Compound; Symmetry; Functional; Calculated bandgap [eV]
monoclinic CsHfO₃Tl; #12; hybrid DFT (HSE06); 3.50